DFT results

Crystal	Symmetry	System	Functional	Result
LaRuIn₅	P4/mmm, #123	neutral native Ru interstitial, 28-atom cell	r²SCAN	maximum host-atom displacement Δr_max 0.045 Å
TiSn₄S₉Se	Cm, #8	nanosheet, 1 layer	rVV10	electron affinity 5.97 eV
Sr₅N₂Se₂	C2/m, #12	-	GGA-PBEsol	m_h* (harmonic average over directions) 1.460 m_e; Hill shear modulus 22.88 GPa; E_VRH 59.24 GPa; Poisson's ratio (Voigt–Reuss–Hill average) 0.294; polycrystalline longitudinal sound velocity 4.178 km/s
InAl₆N₇	Imm2, #44	-	HSE	theoretical largest energy gap near the Fermi level 3.636 eV; theoretical HOMO-LUMO gap 3.636 eV
NaAcPo₂	R3̄m, #166	-	HSE	theoretical direct band gap 2.312 eV
Ti₄Co₇Ge₆	Im3̄m, #229	Al incorporated on the Ge sublattice, 1 in 12	GGA-PBEsol	DOS within ~0.4 eV of E_F 0.707 states/eV per atom
HfZrS₂Te₂	-	Bi incorporated on the Te sublattice (next to 2 Hf and 1 Zr) in a sheet, 12.5% Bi	r²SCAN	vertical height h between the lowest and highest atoms 3.881 Å; average distance from the impurity site to the 3 nearest atoms 3.062 Å; areal strain based on area per atom -1.412 %
MgYSc₄	P4/mmm, #123	(101) facet, 9.6 Å film	MS1	DOS within ~0.2 eV of E_F 1.537 states/eV per atom
Nb₄VRu	P4/mmm, #123	-	r²SCAN+SOC	average volume per atom 16.5 Å³/atom
MgMnRh2	P4/mmm	neutral Rh-on-Mg antisite, 32-atom cell	r²SCAN	DOS within ~0.4 eV of E_F 0.786 states/eV per atom; total magnetic moment per cell 0.000 Bohr magnetons; largest local spin magnetic moment μ_spin 3.979 Bohr magnetons
SrAu₃Sn₂	C2/m, #12	(110) facet, 9.2 Å film	r²SCAN	mean NN distance 2.812 Å; z_max − z_min of the slab's atomic positions 8.231 Å; shortest interatomic distance 2.671 Å
Ti₃Si	Pm3̄n, #223	neutral vacant Ti site, 32-atom cell	GGA-PBEsol	DOS within ~0.4 eV of E_F 1.326 states/eV per atom